Relaxed structures from a DFT study of SrF2 (Fm-3m); fluorite-type structure, in tension along [111]

They can include metastable forms, forms that only their symmetry keeps from distorting, and reference structures, such as a clean host or a free molecule. Many lattices were held, and may come from another functional.

The crystal (SrF2), relaxed in r2SCAN with its tensile strain held at 1% and its other strains free:
{"group": "R-3m", "cell": {"a": 4.081, "c": 10.126}, "sites": [["F", "6c", 0, 0, 0.2492], ["Sr", "3a", 0, 0, 0]]}

The crystal (SrF2), relaxed in r2SCAN with its tensile strain held at 2.5% and its other strains free:
{"group": "R-3m", "cell": {"a": 4.063, "c": 10.277}, "sites": [["F", "6c", 0, 0, 0.2483], ["Sr", "3a", 0, 0, 0]]}

The crystal (SrF2), relaxed in r2SCAN with its tensile strain held at 5% and its other strains free:
{"group": "R-3m", "cell": {"a": 4.035, "c": 10.528}, "sites": [["F", "6c", 0, 0, 0.2473], ["Sr", "3a", 0, 0, 0]]}

The crystal (SrF2), relaxed in r2SCAN with its tensile strain held at 7.5% and its other strains free:
{"group": "R-3m", "cell": {"a": 4.01, "c": 10.778}, "sites": [["F", "6c", 0, 0, 0.247], ["Sr", "3a", 0, 0, 0]]}

The crystal (SrF2), relaxed in r2SCAN with its tensile strain held at 10% and its other strains free:
{"group": "R-3m", "cell": {"a": 3.988, "c": 11.029}, "sites": [["F", "6c", 0, 0, 0.2473], ["Sr", "3a", 0, 0, 0]]}

The crystal (SrF2), relaxed in r2SCAN with its tensile strain held at 12.5% and its other strains free:
{"group": "R-3m", "cell": {"a": 3.969, "c": 11.28}, "sites": [["F", "6c", 0, 0, 0.248], ["Sr", "3a", 0, 0, 0]]}

The crystal (SrF2), relaxed in r2SCAN with its tensile strain held at 17.5% and its other strains free:
{"group": "R-3m", "cell": {"a": 3.938, "c": 11.781}, "sites": [["F", "6c", 0, 0, 0.2504], ["Sr", "3a", 0, 0, 0]]}

The crystal (SrF2), relaxed in r2SCAN with its tensile strain held at 20% and its other strains free:
{"group": "R-3m", "cell": {"a": 3.926, "c": 12.031}, "sites": [["F", "6c", 0, 0, 0.2518], ["Sr", "3a", 0, 0, 0]]}

The crystal (SrF2), relaxed in r2SCAN with its tensile strain held at 15% and its other strains free:
{"group": "R-3m", "cell": {"a": 3.952, "c": 11.53}, "sites": [["F", "6c", 0, 0, 0.249], ["Sr", "3a", 0, 0, 0]]}

The crystal (SrF2), relaxed in PBEsol with its tensile strain held at 1% and its other strains free:
{"group": "R-3m", "cell": {"a": 4.061, "c": 10.078}, "sites": [["F", "6c", 0, 0, 0.2493], ["Sr", "3a", 0, 0, 0]]}

The crystal (SrF2), relaxed in PBEsol with its tensile strain held at 2.5% and its other strains free:
{"group": "R-3m", "cell": {"a": 4.044, "c": 10.227}, "sites": [["F", "6c", 0, 0, 0.2484], ["Sr", "3a", 0, 0, 0]]}

The crystal (SrF2), relaxed in PBEsol with its tensile strain held at 5% and its other strains free:
{"group": "R-3m", "cell": {"a": 4.016, "c": 10.477}, "sites": [["F", "6c", 0, 0, 0.2475], ["Sr", "3a", 0, 0, 0]]}

The crystal (SrF2), relaxed in PBEsol with its tensile strain held at 7.5% and its other strains free:
{"group": "R-3m", "cell": {"a": 3.99, "c": 10.726}, "sites": [["F", "6c", 0, 0, 0.2473], ["Sr", "3a", 0, 0, 0]]}

The crystal (SrF2), relaxed in PBEsol with its tensile strain held at 10% and its other strains free:
{"group": "R-3m", "cell": {"a": 3.968, "c": 10.976}, "sites": [["F", "6c", 0, 0, 0.2476], ["Sr", "3a", 0, 0, 0]]}

The crystal (SrF2), relaxed in PBEsol with its tensile strain held at 12.5% and its other strains free:
{"group": "R-3m", "cell": {"a": 3.948, "c": 11.225}, "sites": [["F", "6c", 0, 0, 0.2484], ["Sr", "3a", 0, 0, 0]]}

The crystal (SrF2), relaxed in PBEsol with its tensile strain held at 17.5% and its other strains free:
{"group": "R-3m", "cell": {"a": 3.918, "c": 11.724}, "sites": [["F", "6c", 0, 0, 0.2509], ["Sr", "3a", 0, 0, 0]]}

The crystal (SrF2), relaxed in PBEsol with its tensile strain held at 20% and its other strains free:
{"group": "R-3m", "cell": {"a": 3.906, "c": 11.973}, "sites": [["F", "6c", 0, 0, 0.2524], ["Sr", "3a", 0, 0, 0]]}

The crystal (SrF2), relaxed in PBEsol with its tensile strain held at 15% and its other strains free:
{"group": "R-3m", "cell": {"a": 3.932, "c": 11.474}, "sites": [["F", "6c", 0, 0, 0.2496], ["Sr", "3a", 0, 0, 0]]}

The crystal (SrF2), relaxed in RPBE with its tensile strain held at 1% and its other strains free:
{"group": "R-3m", "cell": {"a": 4.205, "c": 10.436}, "sites": [["F", "6c", 0, 0, 0.2496], ["Sr", "3a", 0, 0, 0]]}

The crystal (SrF2), relaxed in RPBE with its tensile strain held at 2.5% and its other strains free:
{"group": "R-3m", "cell": {"a": 4.187, "c": 10.591}, "sites": [["F", "6c", 0, 0, 0.2491], ["Sr", "3a", 0, 0, 0]]}

The crystal (SrF2), relaxed in RPBE with its tensile strain held at 5% and its other strains free:
{"group": "R-3m", "cell": {"a": 4.157, "c": 10.849}, "sites": [["F", "6c", 0, 0, 0.2489], ["Sr", "3a", 0, 0, 0]]}

The crystal (SrF2), relaxed in RPBE with its tensile strain held at 7.5% and its other strains free:
{"group": "R-3m", "cell": {"a": 4.131, "c": 11.107}, "sites": [["F", "6c", 0, 0, 0.2493], ["Sr", "3a", 0, 0, 0]]}

The crystal (SrF2), relaxed in RPBE with its tensile strain held at 10% and its other strains free:
{"group": "R-3m", "cell": {"a": 4.108, "c": 11.366}, "sites": [["F", "6c", 0, 0, 0.2501], ["Sr", "3a", 0, 0, 0]]}

The crystal (SrF2), relaxed in RPBE with its tensile strain held at 15% and its other strains free:
{"group": "R-3m", "cell": {"a": 4.069, "c": 11.882}, "sites": [["F", "6c", 0, 0, 0.2525], ["Sr", "3a", 0, 0, 0]]}

The crystal (SrF2), relaxed in RPBE with its tensile strain held at 12.5% and its other strains free:
{"group": "R-3m", "cell": {"a": 4.087, "c": 11.624}, "sites": [["F", "6c", 0, 0, 0.2512], ["Sr", "3a", 0, 0, 0]]}

The crystal (SrF2), relaxed in RPBE with its tensile strain held at 17.5% and its other strains free:
{"group": "R-3m", "cell": {"a": 4.054, "c": 12.141}, "sites": [["F", "6c", 0, 0, 0.2538], ["Sr", "3a", 0, 0, 0]]}
